Ba2ZrSnO6 in Fm-3m (on the lattice of Sr2ZrSnO6) was studied in DFT-PBEsol, where its mean NN distance equals 2.214 Å and its average nearest-neighbor distance at the 12-coordinate Ba site equals 2.897 Å.
Within DFT-PBE, tetragonal barium calcium titanium oxide (BaCaTi2O6) in P4/mmm, no. 123 (+3.6% shear strain between [110] and [001]) is found to have a mean NN distance of 2.085 Å, a shortest bond length from Ti to its first coordination sphere of 1.904 Å and a maximum first-shell bond length around titanium of 2.053 Å.
monoclinic Ag-Cu-Sn compound Ag2CuSn in P21/m, no. 11 (+2.4% biaxial strain in the (001) plane, other dimensions held) was studied in DFT-PBE, where its mean NN distance equals 2.835 Å, its shortest bond length from Sn to its first coordination sphere equals 2.787 Å and its maximum first-shell bond length around tin equals 3.275 Å.
Within DFT-PBE, trigonal Ga2Al2N3As in P3m1, no. 156 (+1.2% shear strain between [0001] and [1-100]) is found to have a mean NN distance of 1.992 Å, a shortest bond length from Ga to its first coordination sphere of 1.985 Å and a maximum first-shell bond length around gallium of 2.029 Å.
rhombohedral Na2BiSbO6 in R3, no. 146 (+2% biaxial strain in the (0001) plane, other dimensions held) was studied in DFT-PBE, where its mean NN distance equals 2.130 Å, its shortest bond length from Bi to its first coordination sphere equals 2.157 Å and its maximum first-shell bond length around bismuth equals 2.187 Å.
FeNiBi2 in Cmmm (+2.4% uniaxial strain along [100], other dimensions held) was studied in DFT-PBEsol, where its mean NN distance equals 2.742 Å, its shortest bond length from Ni to its first coordination sphere equals 2.728 Å and its maximum first-shell bond length around nickel equals 2.808 Å.
Within DFT-r2SCAN, orthorhombic potassium zirconate (K2ZrO3) in Pnma, no. 62 (+4.5% shear strain between [001] and [010]) is found to have a mean NN distance of 2.219 Å, a shortest bond length from O to its first coordination sphere of 1.910 Å and a maximum first-shell bond length around oxygen of 2.112 Å.
weberite-type Na2NiAlF7 (+1.2% shear strain between [100] and [001]) was studied in DFT-PBEsol, where its mean NN distance equals 1.935 Å, its shortest bond length from Ni to its first coordination sphere equals 1.966 Å and its maximum first-shell bond length around nickel equals 1.984 Å.
Within DFT-r2SCAN, tetragonal Fe-Co-Ni compound Fe3Co2Ni in P4/mmm, no. 123 (+3.6% shear strain between [100] and [001]) is found to have a mean NN distance of 2.422 Å, a shortest bond length from Co to its first coordination sphere of 2.417 Å and a maximum first-shell bond length around cobalt of 2.859 Å.
Within DFT-PBEsol, AuAgMg2 in Pmm2 (on the lattice of AuAgCd2) is found to have a mean NN distance of 2.850 Å and an average nearest-neighbor distance at the 12-coordinate Mg site of 2.991 Å.
Within DFT-PBEsol, tetragonal vanadium niobium oxide (VNbO4) in P-4m2, no. 115 (on the lattice of ScNbO4) is found to have a mean NN distance of 1.974 Å and an average nearest-neighbor distance at the 4-coordinate V site of 1.988 Å.
Within DFT-PBEsol, an atomically thin sheet of Sn2Cd2P2IBr (on the lattice of Sn2Ge2P2IBr) is found to have a mean NN distance of 2.640 Å, a vertical distance between the top and bottom atoms of 10.10 Å and an average nearest-neighbor distance at the 3-coordinate Cd site of 2.510 Å.
Within DFT-r2SCAN, trigonal Si7C in P3m1, no. 156 (on the lattice of Ge7C) is found to have a mean NN distance of 2.269 Å and an average distance from the Si site to its first coordination shell of 2.375 Å.
tetragonal diindium pentatelluride (In2Te5) in I4/m, no. 87 (+2.25% uniaxial strain along [001], other dimensions held) was studied in DFT-PBEsol, where its mean NN distance equals 2.864 Å, its shortest bond length from In to its first coordination sphere equals 2.839 Å and its maximum first-shell bond length around indium equals 2.839 Å.
Within DFT-PBEsol, cubic aluminum nitride in F-43m, no. 216 (+2% biaxial strain in the (111) plane, other dimensions held) is found to have a mean NN distance of 1.908 Å, a shortest bond length from N to its first coordination sphere of 1.908 Å and a maximum first-shell bond length around nitrogen of 1.925 Å.
Within DFT-PBE, tetragonal Fe-Pt compound Fe2Pt3 in I4/mmm, no. 139 (on the lattice of Fe2Ni3) is found to have a mean NN distance of 2.464 Å and an average nearest-neighbor distance at the 12-coordinate Pt site of 2.532 Å.
Within DFT-PBEsol, cubic BaTiO3 in Pm-3m (+1.5% biaxial strain in the (110) plane, other dimensions held) is found to have a mean NN distance of 2.172 Å, a shortest bond length from Ti to its first coordination sphere of 2.007 Å and a maximum first-shell bond length around titanium of 2.022 Å.
cubic titanium orthosilicate (TiSiO4) in F-43m, no. 216 (on the lattice of ZrSiO4) was studied in DFT-PBE, where its mean NN distance equals 1.728 Å and its average nearest-neighbor distance at the 4-coordinate Ti site equals 1.890 Å.
tetragonal thallium indium ditelluride in I4/mcm, no. 140 (+3% shear strain between [100] and [001]) was studied in DFT-PBE, where its mean NN distance equals 3.054 Å, its shortest bond length from Te to its first coordination sphere equals 2.859 Å and its maximum first-shell bond length around tellurium equals 2.862 Å.
Within DFT-PBEsol, an atomically thin sheet of ScInSb2Se6 is found to have a mean NN distance of 2.700 Å, a vertical distance between the top and bottom atoms of 6.667 Å, a unit-cell parameter a of 3.927 Å, a length of lattice vector b of 6.913 Å and an average distance from the Se site to its first coordination shell of 2.805 Å.
Within DFT-PBE, orthorhombic nickel platinum silicide (Ni4Pt2Si3) in Amm2, no. 38 (+1% uniaxial strain along [010], other dimensions held) is found to have a mean NN distance of 2.345 Å, a shortest bond length from Pt to its first coordination sphere of 2.355 Å and a maximum first-shell bond length around platinum of 2.443 Å.
Within DFT-PBE, tetragonal Fe-Co-Ni compound Fe6CoNi in P4/mmm, no. 123 (on the lattice of Fe6PtNi) is found to have a mean NN distance of 2.523 Å and an average nearest-neighbor distance at the 14-coordinate Co site of 2.689 Å.
Within DFT-PBEsol, monoclinic In2Al4PAs5 in Cm, no. 8 (on the lattice of Ga2Al4PAs5) is found to have a mean NN distance of 2.402 Å and an average nearest-neighbor distance at the 4-coordinate In site of 2.532 Å.
Within DFT-PBE, tetragonal Cu2NF in P-4m2, no. 115 (-2.4% biaxial strain in the (001) plane, other dimensions held) is found to have a mean NN distance of 1.939 Å, a shortest bond length from Cu to its first coordination sphere of 1.868 Å and a maximum first-shell bond length around copper of 1.868 Å.